Computed values

| crystal | case | theory | remark | result |
|---|---|---|---|---|
| Si-covered NiSi(111) surface with Ni/Si termination (atomic Si adlayer) | surface cell area 1.16 nm² | RPBE//rev-vdW-DF2 | not checked against measurements; lies above a mixture of thinner and denser layers in rev-vdW-DF2 | average formation energy per adsorbate with respect to SiH4 and H2 gases, 3.5 adsorbates/nm² -0.26 eV; average formation energy per adsorbate with respect to SiH4 and H2 gases, 5.2 adsorbates/nm² -0.03 eV; average formation energy per adsorbate with respect to SiH4 and H2 gases, 7.8 adsorbates/nm² 0.05 eV; average formation energy per adsorbate with respect to SiH4 and H2 gases, 10.4 adsorbates/nm² 0.09 eV |
| surface-bound OH on the (211) facet of iridium | surface cell area 1.09 nm² | RPBE//rev-vdW-DF2 | at best metastable in rev-vdW-DF2; lies above a mixture of thinner and denser layers in rev-vdW-DF2 | average formation energy per adsorbate with respect to H2O and H2 gases, 7.3 adsorbates/nm² 0.15 eV; average formation energy per adsorbate with respect to H2O and H2 gases, 9.1 adsorbates/nm² 0.19 eV |
| an adlayer of atomic F on Si/Ti-terminated Ti5Si3(0001) | 1.44 nm² cell | r2SCAN+rVV10//rev-vdW-DF2 | not checked against measurements; run without spin, with rev-vdW-DF2's change with spin added | mean formation energy per adsorbate at 4.2 per nm², against F2(g) -5.02 eV; mean formation energy per adsorbate at 6.3 per nm², against F2(g) -4.75 eV; mean formation energy per adsorbate at 8.3 per nm², against F2(g) -4.53 eV |
| γ-TiAl(110) (Al-terminated) with an atomic I adlayer | surface cell area 1.37 nm² | r2SCAN+rVV10//rev-vdW-DF2 | not checked against measurements; the surface itself rearranges; at best metastable in rev-vdW-DF2; lies above a mixture of thinner and denser layers in rev-vdW-DF2; the slab's lower magnetic state isn't used | mean formation energy per adsorbate at 5.8 per nm², against I2(g) -1.54 eV |
| nickel (111) substrate carrying an adsorbed layer of atomic carbon | surface cell area 0.85 nm² | rev-vdW-DF2 | not checked against measurements; the surface itself rearranges; at best metastable in rev-vdW-DF2; may be far too high, as forms that rebuild the surface were set aside | average formation energy per adsorbate with respect to CH4 and H2 gases, 11.8 adsorbates/nm² 1.68 eV |
| cobalt (0001) substrate carrying an adsorbed layer of atomic fluorine | surface cell area 0.85 nm² | RPBE//rev-vdW-DF2 | not checked against measurements | mean formation energy per adsorbate at 15.3 per nm², against F2(g) -2.50 eV; mean formation energy per adsorbate at 18.8 per nm², against F2(g) -2.24 eV |
| CH3C overlayer on θ-CuAl2(001) with Al termination | surface cell area 1.46 nm² | r2SCAN+rVV10//rev-vdW-DF2 | not checked against measurements; the surface itself rearranges | average formation energy per adsorbate with respect to CH4 and H2 gases, 5.5 adsorbates/nm² 1.60 eV; average formation energy per adsorbate with respect to CH4 and H2 gases, 6.8 adsorbates/nm² 1.87 eV; average formation energy per adsorbate with respect to CH4 and H2 gases, 8.2 adsorbates/nm² 2.03 eV; average formation energy per adsorbate with respect to CH4 and H2 gases, 8.9 adsorbates/nm² 2.22 eV; average formation energy per adsorbate with respect to CH4 and H2 gases, 9.6 adsorbates/nm² 2.41 eV; average formation energy per adsorbate with respect to CH4 and H2 gases, 10.9 adsorbates/nm² 2.67 eV |
| atomic oxygen adsorbed as a layer on Si-terminated Mo5Si3(110) | surface cell area 1.01 nm² | r2SCAN+rVV10//rev-vdW-DF2 | not checked against measurements; lies above a mixture of thinner and denser layers in rev-vdW-DF2 | mean formation energy per adsorbate at 11.9 per nm², against O2(g) -3.57 eV |
| (111) facet of Al3Sc, Al/Sc-terminated, with adsorbed CH | surface cell area 1.16 nm² | r2SCAN+rVV10//rev-vdW-DF2 | not checked against measurements; the surface itself rearranges; lies above a mixture of thinner and denser layers in rev-vdW-DF2; may be too high, as it was run without spin | average formation energy per adsorbate with respect to CH4 and H2 gases, 6.9 adsorbates/nm² 1.28 eV |
| N(CH3)2 adsorbed on Ni-terminated δ-Ni2Si(100) (axes b < a < c) | surface cell area 1.05 nm² | optB88-vdW//rev-vdW-DF2 | not checked against measurements; the surface itself rearranges; a forced packing, past saturation | mean energy of formation per adspecies at a surface density of 7.6 nm⁻², relative to CH4(g), NH3(g) and H2(g) 2.45 eV |
| (110) facet of IrAl, Al/Ir-terminated, with adsorbed OH | surface cell area 1.02 nm² | rev-vdW-DF2 | not checked against measurements; lies above a mixture of thinner and denser layers in rev-vdW-DF2 | average formation energy per adsorbate with respect to H2O and H2 gases, 5.9 adsorbates/nm² -0.60 eV; average formation energy per adsorbate with respect to H2O and H2 gases, 7.8 adsorbates/nm² -0.63 eV |
| overlayer of N(CH3)2 on the N-terminated (10-11) surface of ε-TaN | surface cell area 1.12 nm² | r2SCAN+rVV10//rev-vdW-DF2 | not checked against measurements; a forced packing, past saturation | mean energy of formation per adspecies at a surface density of 6.3 nm⁻², relative to CH4(g), NH3(g) and H2(g) 1.15 eV; mean energy of formation per adspecies at a surface density of 7.1 nm⁻², relative to CH4(g), NH3(g) and H2(g) 1.63 eV |
| surface-bound NH2 on the (111) facet of rhodium | surface cell area 1.01 nm² | r2SCAN+rVV10//rev-vdW-DF2 | the surface itself rearranges; at best metastable in rev-vdW-DF2; a forced packing, past saturation; lies above a mixture of thinner and denser layers in rev-vdW-DF2; the slab's lower magnetic state isn't used | average formation energy per adsorbate with respect to NH3 and H2 gases, 13.9 adsorbates/nm² 0.42 eV |
| an adlayer of NH on Si-terminated C49-TiSi2(021) (axes a < c < b) | 1.36 nm² cell | rev-vdW-DF2 | not checked against measurements; the surface itself rearranges | average formation energy per adsorbate with respect to NH3 and H2 gases, 14.7 adsorbates/nm² -0.50 eV; average formation energy per adsorbate with respect to NH3 and H2 gases, 15.5 adsorbates/nm² -0.45 eV |
| NH-covered Si-terminated tetragonal MoSi2(112) | surface cell area 1.24 nm² | r2SCAN+rVV10//rev-vdW-DF2 | not checked against measurements; the surface itself rearranges | average formation energy per adsorbate with respect to NH3 and H2 gases, 7.3 adsorbates/nm² -0.55 eV; average formation energy per adsorbate with respect to NH3 and H2 gases, 9.7 adsorbates/nm² -0.49 eV; average formation energy per adsorbate with respect to NH3 and H2 gases, 12.1 adsorbates/nm² -0.43 eV; average formation energy per adsorbate with respect to NH3 and H2 gases, 16.9 adsorbates/nm² -0.09 eV |
| layer of P adatoms on Si-terminated RhSi (011) (MnP-type, axes b < a < c) | surface cell area 1.58 nm² | optB88-vdW//rev-vdW-DF2 | not checked against measurements; at best metastable in rev-vdW-DF2; lies above a mixture of thinner and denser layers in rev-vdW-DF2 | average formation energy per adsorbate with respect to PH3 and H2 gases, 15.8 adsorbates/nm² -0.39 eV |
| atomic nitrogen overlayer on ZrSi2(021) (Si termination, c < a < b) | surface cell area 0.92 nm² | RPBE//rev-vdW-DF2 | not checked against measurements; the surface itself rearranges | mean formation energy per adsorbate at 17.5 per nm², against N2(g) -0.58 eV; mean formation energy per adsorbate at 18.6 per nm², against N2(g) -0.57 eV |
| adsorbate layer of (CH3)3CN on TaSi2(10-12) with Si termination | surface cell area 1.53 nm² | RPBE//rev-vdW-DF2 | not checked against measurements; the surface itself rearranges; may be far too high, as forms that rebuild the surface were set aside | mean energy of formation per adspecies at a surface density of 4.6 nm⁻², relative to CH4(g), NH3(g) and H2(g) 5.08 eV |
| adsorbate layer of SiF on NiSi2(111) with Si termination | surface cell area 1.15 nm² | rev-vdW-DF2 | not checked against measurements; lies above a mixture of thinner and denser layers in rev-vdW-DF2 | mean energy of formation per adspecies at a surface density of 2.6 nm⁻², relative to HF(g), SiH4(g) and H2(g) -1.36 eV |
| molybdenum (110) substrate carrying an adsorbed layer of atomic silicon | surface cell area 1.12 nm² | rev-vdW-DF2 | - | average formation energy per adsorbate with respect to SiH4 and H2 gases, 16.9 adsorbates/nm² -0.81 eV |
| atomic fluorine adsorbed as a layer on Al-terminated RuAl(100) | surface cell area 1.07 nm² | RPBE//rev-vdW-DF2 | not checked against measurements | mean formation energy per adsorbate at 0.9 per nm², against F2(g) -4.57 eV; mean formation energy per adsorbate at 5.6 per nm², against F2(g) -4.26 eV; mean formation energy per adsorbate at 9.3 per nm², against F2(g) -4.10 eV; mean formation energy per adsorbate at 16.7 per nm², against F2(g) -3.71 eV |
| an adlayer of atomic C on N/Ti-terminated TiN(100) | 1.07 nm² cell | r2SCAN+rVV10//rev-vdW-DF2 | not checked against measurements; the surface itself rearranges | average formation energy per adsorbate with respect to CH4 and H2 gases, 5.6 adsorbates/nm² 3.47 eV; average formation energy per adsorbate with respect to CH4 and H2 gases, 9.3 adsorbates/nm² 3.63 eV; average formation energy per adsorbate with respect to CH4 and H2 gases, 11.2 adsorbates/nm² 3.72 eV |
| adlayer of hfac on Cu(111) | 1.41 nm² cell, hfac: hexafluoroacetylacetonate | r2SCAN+rVV10//rev-vdW-DF2 | not checked against measurements; lies above a mixture of thinner and denser layers in rev-vdW-DF2 | mean formation energy per adsorbate at 1.4 per nm², referenced to H2O(g), CH4(g), HF(g) and H2(g) 9.59 eV |
| CH3O adsorbate layer on the Si termination of HfSi(210) (axis convention b < c < a) | surface cell area 1.07 nm² | optB88-vdW//rev-vdW-DF2 | not checked against measurements | mean energy of formation per adspecies at a surface density of 0.9 nm⁻², relative to CH4(g), H2O(g) and H2(g) -0.50 eV; mean energy of formation per adspecies at a surface density of 1.9 nm⁻², relative to CH4(g), H2O(g) and H2(g) -0.52 eV; mean energy of formation per adspecies at a surface density of 3.7 nm⁻², relative to CH4(g), H2O(g) and H2(g) -0.49 eV; mean energy of formation per adspecies at a surface density of 5.6 nm⁻², relative to CH4(g), H2O(g) and H2(g) -0.33 eV; mean energy of formation per adspecies at a surface density of 7.5 nm⁻², relative to CH4(g), H2O(g) and H2(g) -0.22 eV |
| Co* on Co/Si-terminated CoSi(100) | surface cell area 1.17 nm² | rev-vdW-DF2 | not checked against measurements; lies above a mixture of thinner and denser layers in rev-vdW-DF2 | adlayer formation energy per adsorbate at 17.9/nm², with bulk Co as the reference state 0.41 eV |
| adlayer of dmpd on Ru(10-15) | 1.69 nm² cell, dmpd: 2,4-dimethylpentadienyl | optB88-vdW//rev-vdW-DF2 | not checked against measurements | average formation energy per adsorbate with respect to CH4 and H2 gases, 0.6 adsorbates/nm² 3.24 eV; average formation energy per adsorbate with respect to CH4 and H2 gases, 1.2 adsorbates/nm² 3.40 eV; average formation energy per adsorbate with respect to CH4 and H2 gases, 1.8 adsorbates/nm² 3.77 eV; average formation energy per adsorbate with respect to CH4 and H2 gases, 2.4 adsorbates/nm² 4.18 eV |
| an adlayer of NbCp on Si-terminated NbSi2(10-12) | 1.53 nm² cell | RPBE//rev-vdW-DF2 | not checked against measurements; the program warned about an electronic state | mean reaction energy per adsorbate for forming the adlayer from Nb(s), CH4(g) and H2(g), at 5.2 nm⁻² 7.33 eV |
| an adlayer of Cp on Sc/Si-terminated ScSi(010) (axes c < a < b) | 1.6 nm² cell | r2SCAN+rVV10//rev-vdW-DF2 | not checked against measurements; a forced packing, past saturation | average formation energy per adsorbate with respect to CH4 and H2 gases, 5.6 adsorbates/nm² 6.01 eV |
| adsorbed layer of O atoms on Co/Si-terminated CoSi2(110) | surface cell area 1.21 nm² | rev-vdW-DF2 | not checked against measurements; the surface itself rearranges; lies above a mixture of thinner and denser layers in rev-vdW-DF2 | mean formation energy per adsorbate at 7.4 per nm², against O2(g) -3.62 eV; mean formation energy per adsorbate at 12.4 per nm², against O2(g) -3.47 eV |
| an adlayer of atomic O on W(110) | 1.14 nm² cell | optB88-vdW//rev-vdW-DF2 | - | mean formation energy per adsorbate at 0.9 per nm², against O2(g) -4.31 eV; mean formation energy per adsorbate at 2.6 per nm², against O2(g) -4.37 eV; mean formation energy per adsorbate at 5.3 per nm², against O2(g) -4.37 eV; mean formation energy per adsorbate at 7.9 per nm², against O2(g) -4.32 eV; mean formation energy per adsorbate at 10.5 per nm², against O2(g) -4.25 eV; mean formation energy per adsorbate at 14.1 per nm², against O2(g) -4.09 eV |
| SiH-covered Si-terminated tetragonal WSi2(112) | surface cell area 1.24 nm² | optB88-vdW//rev-vdW-DF2 | not checked against measurements | average formation energy per adsorbate with respect to SiH4 and H2 gases, 0.8 adsorbates/nm² -0.22 eV; average formation energy per adsorbate with respect to SiH4 and H2 gases, 9.6 adsorbates/nm² -0.21 eV |
| (110) facet of CoAl, Al/Co-terminated, with adsorbed C2H5 | surface cell area 0.91 nm² | optB88-vdW//rev-vdW-DF2 | not checked against measurements; a forced packing, past saturation | average formation energy per adsorbate with respect to CH4 and H2 gases, 9.9 adsorbates/nm² 2.09 eV; average formation energy per adsorbate with respect to CH4 and H2 gases, 11.0 adsorbates/nm² 2.49 eV |